{"formula": "CuZrBr6", "sg": "No. 5", "xc": "HSE06+D3(BJ)", "calculated E_gap (HOMO-LUMO) [eV]": 1.892, "largest local magnetic moment (spin contribution) [μ_B]": 0.548}
{"formula": "Be2La2O5", "sg": "C2/c", "case": "P substituting for O (site 3 of 4), 1 in 20", "xc": "DD-r2SCANH", "calculated E_gap (HOMO-LUMO) [eV]": 2.713, "total spin moment m_s of the cell [μ_B]": 1, "largest local magnetic moment (spin contribution) [μ_B]": 0.375}
{"formula": "In4Al3As2Sb5", "sg": "No. 8", "case": "point defect Sn_Al (next to 4 Sb), on 1 of 9 sublattice sites", "xc": "DFT-HSE06", "calculated E_gap (HOMO-LUMO) [eV]": 0.000}
{"formula": "Mo2STe3", "sg": "No. 187", "xc": "DFT-r2SCAN", "calculated E_gap (HOMO-LUMO) [eV]": 0.000}
{"formula": "CdHg6SeTe6", "sg": "No. 44", "xc": "DFT-HSE06", "calculated E_gap (HOMO-LUMO) [eV]": 0.000}
{"formula": "ZrPdGe", "sg": "No. 62", "case": "point defect Ti_Zr, dopant: Ti, 6.25%", "xc": "DFT (LDA)", "calculated E_gap (HOMO-LUMO) [eV]": 0.000}
{"formula": "In2Ga6As3Sb5", "sg": "No. 42", "case": "neutral point defect Ga_In, 32-atom host supercell", "xc": "MS-PBEl", "calculated E_gap (HOMO-LUMO) [eV]": 0.082}
{"formula": "BaCaAs2", "sg": "P-6m2", "case": "Ge substituting for As, 1 in 16", "xc": "DFT-HSE06", "remark": "doubtful: the moment doesn't fit the electron count, so bands are partly filled on this k-mesh", "calculated E_gap (HOMO-LUMO) [eV]": 0.000, "total spin moment m_s of the cell [μ_B]": 1.493, "largest local magnetic moment (spin contribution) [μ_B]": 0.275}
{"formula": "Zn13Fe2S6Se9", "sg": "No. 1", "case": "pair in the far arrangement", "xc": "DFT-PBEsol", "calculated E_gap (HOMO-LUMO) [eV]": 0.000}
{"formula": "GeAs2Te4", "sg": "No. 166", "case": "point defect Sb_As, on 1 of 8 sublattice sites", "xc": "rev-vdW-DF2", "calculated E_gap (HOMO-LUMO) [eV]": 0.200, "calculated widest DOS gap near the Fermi level E_F [eV]": 0.211}
{"formula": "Pb5Sn2S5Se2", "sg": "No. 8", "case": "point defect Bi_Pb (site 1 of 5), on 1 of 15 sublattice sites", "xc": "DFT-PBEsol", "calculated E_gap (HOMO-LUMO) [eV]": 0.000}
{"formula": "Hf2TiInN", "sg": "No. 123", "case": "neutral point defect V_N, 30-atom host supercell", "xc": "DFT-HSE06", "remark": "doubtful: the moment doesn't fit the electron count, so bands are partly filled on this k-mesh", "calculated E_gap (HOMO-LUMO) [eV]": 0.000, "total spin moment m_s of the cell [μ_B]": 1.5, "largest local magnetic moment (spin contribution) [μ_B]": 0.651}
{"formula": "YSc3C2S2", "sg": "No. 156", "case": "neutral point defect C_i, 32-atom host supercell", "xc": "DFT-HSE06", "calculated E_gap (HOMO-LUMO) [eV]": 0.000}
{"formula": "mullite-type Bi2Fe4O9", "case": "point defect Mg_Bi, on 1 of 4 sublattice sites", "xc": "HISS", "remark": "not the ground state", "calculated E_gap (HOMO-LUMO) [eV]": 1.735, "total spin moment m_s of the cell [μ_B]": 39, "largest local magnetic moment (spin contribution) [μ_B]": 4.232}
{"formula": "Ba5Au2Bi", "sg": "Fmmm", "xc": "DFT-HSE06", "calculated E_gap (HOMO-LUMO) [eV]": 0.000}
{"formula": "2H-tungsten telluride", "case": "point defect Ru_W, dopant: Ru, 25%", "xc": "DFT-HSE06", "calculated E_gap (HOMO-LUMO) [eV]": 0.000}
{"formula": "Bi2Ge3O9", "sg": "No. 176", "case": "point defect Br_O (next to 1 Ge), on 1 of 18 sublattice sites", "xc": "HISS", "calculated E_gap (HOMO-LUMO) [eV]": 2.284, "total spin moment m_s of the cell [μ_B]": 1, "largest local magnetic moment (spin contribution) [μ_B]": 0.160}
{"formula": "Ga4VO8", "sg": "C2/m", "case": "Co substituting for Ga (4-fold site), 1 in 8", "xc": "r2SCAN50", "calculated E_gap (HOMO-LUMO) [eV]": 5.531, "total spin moment m_s of the cell [μ_B]": 4, "largest local magnetic moment (spin contribution) [μ_B]": 2.642}
{"formula": "zinc telluride", "sg": "No. 181", "case": "point defect Ga_Zn, on 1 of 12 sublattice sites", "xc": "DFT (LDA)", "calculated E_gap (HOMO-LUMO) [eV]": 0.000}
{"formula": "pilsenite (Bi4Te3)", "sg": "R-3m", "case": "Au substituting for Bi (6-fold site), 1 in 16", "xc": "DFT-HSE06", "calculated E_gap (HOMO-LUMO) [eV]": 0.000}
{"formula": "tetradymite-type Bi2Se2Te", "xc": "HISS+SOC", "remark": "doubtful", "calculated E_gap (HOMO-LUMO) [eV]": 0.337}
{"formula": "Cu2ZnSiS2Se2", "sg": "C2", "case": "Ni substituting for Cu, 1 in 8", "xc": "HISS", "calculated E_gap (HOMO-LUMO) [eV]": 2.348, "total spin moment m_s of the cell [μ_B]": 1, "largest local magnetic moment (spin contribution) [μ_B]": 0.912}
{"formula": "Sn2Se3Te", "sg": "Pm", "case": "Sb substituting for Sn (next to 5 Se and 1 Te), 1 in 8", "xc": "vdW-DF-C09", "calculated E_gap (HOMO-LUMO) [eV]": 0.000}
{"formula": "In3AlAs4", "sg": "Cm", "case": "neutral In-on-As antisite (site 4 of 8), 48-atom cell", "xc": "DFT-HSE06", "calculated E_gap (HOMO-LUMO) [eV]": 0.000}
{"formula": "Ir3In7", "sg": "No. 229", "xc": "BEEF-vdW", "calculated E_gap (HOMO-LUMO) [eV]": 0.000}
{"formula": "Cd4HgZnSe6", "sg": "No. 156", "case": "point defect Ag_Cd (site 3 of 4), on 1 of 16 sublattice sites", "xc": "DFT (LDA)", "calculated E_gap (HOMO-LUMO) [eV]": 0.000}
{"formula": "Ba2RuInO6", "sg": "No. 225", "case": "point defect Cd_In, on 1 of 4 sublattice sites", "xc": "DFT-PBEsol", "remark": "not the ground state", "calculated E_gap (HOMO-LUMO) [eV]": 0.000}
{"formula": "In3As2Sb", "sg": "No. 25", "case": "point defect Se_As (site 2 of 3), dopant: Se, 25%", "xc": "SOGGA", "calculated E_gap (HOMO-LUMO) [eV]": 0.000}
{"formula": "ditellurium bromide", "sg": "No. 62", "case": "point defect P_Te (site 1 of 4), on 1 of 32 sublattice sites", "xc": "rVV10", "calculated E_gap (HOMO-LUMO) [eV]": 0.000}
{"formula": "In5Ga3PAs7", "sg": "No. 25", "xc": "MS-B86bl", "calculated E_gap (HOMO-LUMO) [eV]": 0.070}
{"formula": "t-hafnium dioxide", "case": "point defect Rh_Hf, on 1 of 8 sublattice sites", "xc": "mTASK", "calculated E_gap (HOMO-LUMO) [eV]": 1.103}
{"formula": "HfPt2S3Se3", "sg": "P3m1", "case": "Bi substituting for Se (site 2 of 3), 1 in 12", "xc": "DFT (LDA)", "calculated E_gap (HOMO-LUMO) [eV]": 0.000}